Simulation summary

compound & space group & system & functional & remark & result \\
\hline
arsenic dangling bond with two Ga and one In back-bond neighbors near the interface between Al2O3 and In0.5Ga0.5As(110) & - & 1.0 Å into the In0.5Ga0.5As from interface 1, the upper (110) face of In0.5Ga0.5As against Al2O3, total charge 0, reaction: As• + HCl → As-Cl + H & HSE06 & one path at one site in one model; may include a change elsewhere in the stack; not checked against measurements & E(separated products) − E(separated reactants) 1.80 eV \\
aqueous cleavage of the Si-H bond of Si-H at a corner of a ten-atom cage cut from silicon and capped with H, as on a (111) face (a cluster model of silicon) by F⁻ with NH4⁺ & - & 3 further explicit waters, etchant at 1 mol/L, its parts already together, associative path & PBE0-D3(BJ)/SMD//B3LYP-D4 & this method missed its lab check; no saddle was found, so a constrained structure stands in for it; in ωB97M-V/SMD it lies below a neighboring minimum, so is no barrier from that side & activation free energy from the separated reactants to the first transition state (Si–F bond formation) at 25 °C 61.3 kJ/mol \\
amorphous phase of In-Ga-Zn-O with 3:1:2 cation stoichiometry & - & O atom (bonded to 3 In and 1 Zn; 3.47 Å from the defect) at interstitial H (charge -1; as a hydroxyl; nearest metals Zn at 2.6 Å, In at 2.8 Å, Ga at 2.8 Å, In at 2.8 Å and Zn at 2.9 Å) & r²SCAN & not checked against measurements; a learned potential made the glass; it may ionize in a larger cell; metals trap two of the electrons, and in HSE06 such forms are almost never as stable as charge +1; without the cell's charged background, about 0.2 eV higher per unit of positive charge; with the core hole its sign may differ & initial-state oxygen 1s core-electron binding energy minus its mean value in the film without defects -0.49 eV; ΔE_B(O 1s, initial state) with respect to the same site in the defect-free cell -0.32 eV \\
interstitial F in non-crystalline In-Zn oxide of metal ratio In:Zn = 2:1 & - & at a site where it rests at charge -1 as a fluoride ion, with F bonded to Zn at 1.91 Å, Zn at 2.22 Å, In at 2.37 Å, Fermi level at the conduction band minimum, against ½F2 & HISS & a learned potential made the glass; not checked against measurements; one site in one model; includes a lasting rearrangement of the glass & defect formation energy, q = -1 -3.82 eV \\
a single Mg adatom on Mo(100) & - & - & PBEsol & - & adatom–Mo bond length (shortest) at the most stable site 2.88 Å; adatom height at the lowest-energy site, relative to the outermost atom of the clean surface 1.71 Å; Bader charge at the preferred adsorption site 0.96 e; unsigned Hirshfeld spin moment of the adatom in its ground-state adsorption site 0.00 μ_B \\
polar orthorhombic Hf0.5Zr0.5O2 (space group Pca2_1) with 6.25% of the cations replaced by La and 3.12% by W & - & stress-free, one quasi-random Zr15Hf14La2WO64 cell, single domain, axis 1 the long one and 3 along the polarization as counted from fluorite & LDA & not checked against measurements & piezoelectric tensor component d33 -3.6 pm/V; piezoelectric tensor component d31 -2.0 pm/V; piezoelectric tensor component d32 -1.9 pm/V; piezoelectric tensor component d15 -2.0 pm/V; piezoelectric tensor component d24 8.9 pm/V; effective d33,f of a film clamped by its substrate, along c -5.00 pm/V \\
surface reaction N2H4* → NH2NH* + H* over Ru(0001) at a chd coverage of 1.9 per nm² & - & 1.59 nm² cell, chd: 1,3-cyclohexadiene & rev-vdW-DF2 & this method missed its lab check on clean surfaces' barriers; any barrier to entering the layer is left out & energy of the activated complex relative to the reactant in the gas phase -0.50 eV \\
β-Si3N4(0001) with a mixed termination of 6.0 NH2 nm⁻² and 6.0 NH nm⁻² & - & etch step (*N)2(*NH)Si(CH3) + HCl(g) → (*N)2(*NH)SiCl + CH4(g) (HCl replacing CH3), 1.50 nm² cell & transition-state theory on HSE06-D3(BJ)//r²SCAN+rVV10 with a CCSD(T) cluster correction & r2SCAN+rVV10 missed its lab check on barriers; a higher saddle may lie on the way; a proton is already shared or passed in the adsorbed state; the saddle may be that of another motion; this method's largest rise lies between other states & base-10 logarithm of the first-order rate constant in s⁻¹ for reaction of the adsorbed reactant at 25 °C -20.5; base-10 logarithm of the first-order rate constant in s⁻¹ for reaction of the adsorbed reactant at 250 °C -5.5; base-10 logarithm of the first-order rate constant in s⁻¹ for reaction of the adsorbed reactant at 600 °C 2.5 \\
ferroelectric LiTaO3 & No. 161 & Ga at the Ta position & DD-RSH-CAM & - & off-center distance of the Ga dopant, charge state +4 1.40 Å; off-center distance of the Ga dopant, charge state +3 0.94 Å; minimum Ga–O interatomic distance in charge state +2 1.79 Å; off-center distance of the Ga dopant, charge state +2 0.67 Å \\
dissociation of adsorbed CH2CHCH2 into CH2CHCH* and H* on Al-terminated NiAl(100) & - & - & optB88-vdW//rev-vdW-DF2 & not checked against measurements & ΔE_rxn (species adsorbed separately) -0.06 eV \\
diamond(100)-(2×1) whose dimer atoms each carry one H, with 4.0 HCl adsorbed per nm² & - & reaction HCl(g) → HCl(surface, split or whole), 1.01 nm² cell & rev-vdW-DF2//r²SCAN+rVV10 & r2SCAN+rVV10 missed its lab check on metals; a rebuilt layer, which a real surface needn't reach & mean ΔE_rxn from zero up to this coverage 0.06 eV; mean reaction energy between 3.0 nm⁻² and this coverage -0.26 eV \\
amorphous Zr2Al2O7 & - & one triplet O2 molecule, at one cell's bottleneck, in a ring of 4 Al, 3 Zr and 7 O atoms, centred 1.49 Å from the nearest atom of the undisturbed glass, closest contact O to Al 2.04 Å, at the transition state & r²SCAN+rVV10 & a learned potential made the glass; bonds of the glass change; the search can miss sites where the gas takes an electron or reacts; for the intact gas, which may also react with the glass; the gas is partly an ion, which semilocal DFT favours; a lower path may be missing & highest harmonic frequency from the guest-only partial Hessian 1390 cm⁻¹; 2nd highest harmonic vibrational wavenumber of the guest in the rigid glass 380 cm⁻¹; harmonic vibrational frequency of the guest's 3rd highest mode with the glass atoms frozen 260 cm⁻¹; harmonic wavenumber ν̃ of the 4th highest guest mode in a rigid glass matrix 230 cm⁻¹; harmonic wavenumber ν̃ of the 5th highest guest mode in a rigid glass matrix 170 cm⁻¹ \\